DFT results

At the RPBE//rev-vdW-DF2 level, the reaction AlH(CH3)2* → Al(CH3)2* + H* on Al/Rh-terminated RhAl(110) precovered with 5.9 Cl per nm² (1.01 nm² cell) (remark: the layer rearranges into a higher form than its reference, and a lower one may exist) shows an activation energy of the reverse reaction from the separately adsorbed products of 0.18 eV and an apparent activation barrier, referenced to the gas-phase reactant of -0.91 eV.
According to optB88-vdW//rev-vdW-DF2, the reaction SiHCl₃* → SiHCl₂* + Cl* on Ru/Si-terminated CsCl-type RuSi(110) with 16.5 Ru per nm² preadsorbed (0.97 nm² cell) (remark: the same calculation in rev-vdW-DF2 missed its lab check on clean surfaces' barriers; the surface itself rearranges; the program warned about an electronic state; an adsorbed state may be short-lived; the saddle is mainly another motion than the bond's breaking; further bonds break past the saddle) has an activation energy of the reverse reaction from the separately adsorbed products of 2.54 eV.
According to optB88-vdW//rev-vdW-DF2, the reaction Ir(MeCp)(chd)* → Ir(chd)* + (MeCp)* on Ir(111) precovered with 5.6 CO per nm² (1.61 nm² cell, chd: 1,3-cyclohexadiene) (remark: the same calculation in rev-vdW-DF2 missed its lab check on clean surfaces' barriers; DFT didn't follow the whole path) has an activation energy of the reverse reaction from the separately adsorbed products of 3.27 eV.
At the optB88-vdW//rev-vdW-DF2 level, HI* → H* + I* on mixed Al/Ni-terminated NiAl(110), I-precovered at 7.5 per nm² (0.94 nm² cell) (remark: the same calculation in rev-vdW-DF2 missed its lab check on clean surfaces' barriers; the layer rearranges into a higher form than its reference, and a lower one may exist; the barrier may be too high, as the path starts above the reactants' lowest state) shows an activation energy of the reverse reaction from the separately adsorbed products of 0.80 eV.
At the r2SCAN+rVV10//rev-vdW-DF2 level, the elementary step Pt(PF₃)* → PF₃* + Pt* on an Si-terminated PtSi(011) slab (lattice setting b < a < c) carrying 10.1 preadsorbed Si per nm² (1.58 nm² cell) (remark: the same calculation in rev-vdW-DF2 missed its lab check on clean surfaces' barriers; the surface itself rearranges; the saddle has no imaginary mode on a rigid slab) shows an activation energy of the reverse reaction from the separately adsorbed products of 0.85 eV.
According to optB88-vdW//rev-vdW-DF2, the reaction Ru(acac)2* → Ru(acac)* + acac* on Al-terminated RuAl(100) precovered with 7.4 Al per nm² (1.61 nm² cell, acac: acetylacetonate) (remark: the same calculation in rev-vdW-DF2 missed its lab check on clean surfaces' barriers; the surface itself rearranges) has an activation energy of the reverse reaction from the separately adsorbed products of 1.36 eV.
According to RPBE//rev-vdW-DF2, the reaction HI* → H* + I* on Rh(111) precovered with 1.9 (Cp) per nm² (1.57 nm² cell) (remark: the saddle is mainly another motion than the bond's breaking) has an activation energy of the reverse reaction from the separately adsorbed products of 2.05 eV.
According to RPBE//rev-vdW-DF2, the decomposition of SiHCl₃* to SiHCl₂* + Cl* over silicon-terminated C54 TiSi₂(111) with additional preadsorbed silicon (8.8 atoms/nm²) (1.36 nm² cell) has an activation energy of the reverse reaction from the separately adsorbed products of 1.52 eV and an apparent activation barrier, referenced to the gas-phase reactant of 1.38 eV.
According to r2SCAN+rVV10//rev-vdW-DF2, the reaction N2H4* → 2 NH2* on Ru(10-15) precovered with 2.2 tmm per nm² (1.35 nm² cell, tmm: trimethylenemethane) (remark: the same calculation in rev-vdW-DF2 missed its lab check on clean surfaces' barriers; the layer has a lower arrangement that the search missed; counts from the reactant's rearranged layer; the search may have missed a lower arrangement of the layer) has an activation energy of the reverse reaction from the separately adsorbed products of 3.10 eV and a ΔE_a,app (covered − clean), with gas-phase reference states of 0.46 eV.
According to rev-vdW-DF2, the WCl* → W* + Cl* elementary step on the (112) facet of tetragonal WSi₂ (Si termination, 12.1 Si/nm² precoverage) (1.24 nm² cell) (remark: this method missed its lab check on clean surfaces' barriers; the surface itself rearranges; the layer rearranges into a higher form than its reference, and a lower one may exist) has an activation energy of the reverse reaction from the separately adsorbed products of 0.70 eV.
According to RPBE//rev-vdW-DF2, SiHCl₃* → SiHCl₂* + Cl* on Ni/Si-terminated NiSi(111) with 1.7 preadsorbed CH₂CHCH₂ per nm² (1.16 nm² cell) (remark: the saddle is mainly another motion than the bond's breaking) has an activation energy of the reverse reaction from the separately adsorbed products of 1.90 eV and a ΔE_a,app (covered − clean), with gas-phase reference states of -0.22 eV.
According to r2SCAN+rVV10//rev-vdW-DF2, the surface reaction SiH₂I₂* → SiHI₂* + H* on silicon-terminated NbSi₂(10-12) precovered with 7.8 CH₃O/nm² (1.53 nm² cell) (remark: the same calculation in rev-vdW-DF2 missed its lab check on clean surfaces' barriers; the surface itself rearranges; includes a transfer of charge that depends on the cell, and is probably overstated; the barrier may be too high, as the path starts above the reactants' lowest state; the layer rearranges into a higher form than its reference, and a lower one may exist; the barrier may be too low, as DFT didn't follow the whole path) has an activation energy of the reverse reaction from the separately adsorbed products of 1.08 eV.
At the r2SCAN+rVV10//rev-vdW-DF2 level, SiH₂I₂* dissociation into SiH₂I* and I* on Si-terminated TaSi₂(10-12) with 9.2 preadsorbed Cl atoms per nm² (1.53 nm² cell) (remark: the same calculation in rev-vdW-DF2 missed its lab check on clean surfaces' barriers; the surface itself rearranges; the layer rearranges into a higher form than its reference, and a lower one may exist; the layer has a lower arrangement that the search missed; the barrier may be too high, as the path starts above the reactants' lowest state; counts from the reactant's rearranged layer; the top may be too high, as its layer is in a higher form than the reactant's; may include a further rebuilding of the surface; the layer is metastable; DFT didn't follow the whole path) shows an activation energy of the reverse reaction from the separately adsorbed products of 1.24 eV.
According to optB88-vdW//rev-vdW-DF2, the reaction AlH(CH3)2* → AlH(CH3)* + CH3* on Al-terminated γ-TiAl(110) precovered with 4.4 N(CH3)2 per nm² (1.37 nm² cell) (remark: the same calculation in rev-vdW-DF2 missed its lab check on clean surfaces' barriers; the layer rearranges into a higher form than its reference, and a lower one may exist; only an estimate, as no saddle converged; further bonds break past the saddle) has an activation energy of the reverse reaction from the separately adsorbed products of 1.52 eV and an apparent activation barrier, referenced to the gas-phase reactant of -0.15 eV.
At the optB88-vdW//rev-vdW-DF2 level, the elementary step SiH₃Cl* → SiH₃* + Cl* on CoSi(100) (Co/Si termination) precovered with 1.9 cyclopentadienyl (Cp) per nm² (1.56 nm² cell) (remark: the same calculation in rev-vdW-DF2 missed its lab check on clean surfaces' barriers; the barrier may be too high, as the path starts above the reactants' lowest state) shows an activation energy of the reverse reaction from the separately adsorbed products of 0.60 eV and an apparent activation barrier, referenced to the gas-phase reactant of -1.07 eV.
At the rev-vdW-DF2 level, adsorbed SiH₄ reacting with adsorbed Cl to give adsorbed SiH₃ plus adsorbed HCl on the Si-terminated (111) surface of CoSi₂ precovered with 9.9 Cl per nm² (1.12 nm² cell) (remark: this method missed its lab check on clean surfaces' barriers; the surface itself rearranges; the layer rearranges into a lower form than its reference; an adsorbed state may be short-lived; the layer has a lower arrangement that the search missed; the barrier may be too high, as the path starts above the reactants' lowest state; the layer rearranges into a higher form than its reference, and a lower one may exist; may include a further rebuilding of the surface) shows an activation energy of the reverse reaction from the separately adsorbed products of 1.84 eV.
At the r2SCAN+rVV10//rev-vdW-DF2 level, AlH(CH₃)₂* → AlH(CH₃)* + CH₃* on I-precovered, Al-terminated Al₃Ta(110) (5.7 I/nm²) (1.4 nm² cell) (remark: the same calculation in rev-vdW-DF2 missed its lab check on clean surfaces' barriers; the layer rearranges into a higher form than its reference, and a lower one may exist; an adsorbed state may be short-lived; only an estimate, as no saddle converged; further bonds break past the saddle; the top lies below the separated reactants or products) shows an activation energy of the reverse reaction from the separately adsorbed products of -0.06 eV.
At the RPBE//rev-vdW-DF2 level, the reaction Si3H8* → SiH3SiH2SiH2* + H* on Ni-terminated δ-Ni2Si(100) (axes b < a < c) precovered with 5.7 CO per nm² (1.05 nm² cell) (remark: the layer rearranges into a higher form than its reference, and a lower one may exist) shows an activation energy of the reverse reaction from the separately adsorbed products of 0.29 eV, an apparent activation barrier, referenced to the gas-phase reactant of -0.06 eV and a ΔE_a,app (covered − clean), with gas-phase reference states of 2.13 eV.
At the optB88-vdW//rev-vdW-DF2 level, the surface reaction Si₂H₆* → SiH₃SiH₂* + H* on silicon-terminated Mo₃Si(110) precovered with 3.7 N(CH₃)₂/nm² (1.35 nm² cell) (remark: the same calculation in rev-vdW-DF2 missed its lab check on clean surfaces' barriers; the layer rearranges into a higher form than its reference, and a lower one may exist; an adsorbate has partly split; the saddle has no imaginary mode on a rigid slab; the search may have missed a lower arrangement of the layer) shows an activation energy of the reverse reaction from the separately adsorbed products of 0.45 eV.
According to rev-vdW-DF2, loss of CH₃ from adsorbed AlH(CH₃)₂, giving AlH(CH₃)* and CH₃*, on Al-terminated Al₃Ti(110) already carrying 3.6 N(CH₃)₂ per nm² (1.4 nm² cell) (remark: this method missed its lab check on clean surfaces' barriers; the layer rearranges into a higher form than its reference, and a lower one may exist; the saddle has no imaginary mode on a rigid slab) has an activation energy of the reverse reaction from the separately adsorbed products of 0.52 eV.
According to r2SCAN+rVV10//rev-vdW-DF2, loss of SiH₃ from adsorbed SiH₃CH₃, giving CH₃* and SiH₃*, on Si-terminated NiSi₂(111) already carrying 1.7 PF₃ per nm² (1.15 nm² cell) (remark: the same calculation in rev-vdW-DF2 missed its lab check on clean surfaces' barriers; an adsorbed state may be short-lived) has an activation energy of the reverse reaction from the separately adsorbed products of 2.71 eV.
At the r2SCAN+rVV10//rev-vdW-DF2 level, the reaction SiH3Cl* → SiH3* + Cl* on Si-terminated tetragonal MoSi2(112) precovered with 4.0 N(CH3)2 per nm² (1.24 nm² cell) (remark: the same calculation in rev-vdW-DF2 missed its lab check on clean surfaces' barriers; an adsorbed state may be short-lived; the barrier may be too low, as DFT didn't follow the whole path) shows an activation energy of the reverse reaction from the separately adsorbed products of 2.17 eV.
At the optB88-vdW//rev-vdW-DF2 level, the reaction CH3CHCH2* → CH2CHCH2* + H* on Al/Co-terminated CoAl(110) precovered with 6.6 AlCl per nm² (0.91 nm² cell) (remark: the same calculation in rev-vdW-DF2 missed its lab check on clean surfaces' barriers; an adsorbed state may be short-lived; the layer rearranges into a higher form than its reference, and a lower one may exist) shows an activation energy of the reverse reaction from the separately adsorbed products of 1.10 eV.
According to rev-vdW-DF2, Si₃H₈(ads) → SiH₃SiH₂SiH₂(ads) + H(ads) on Si-terminated IrSi(011), axes b < a < c, at an F precoverage of 5.1 nm⁻² (1.57 nm² cell) (remark: this method missed its lab check on clean surfaces' barriers) has an activation energy of the reverse reaction from the separately adsorbed products of 1.58 eV.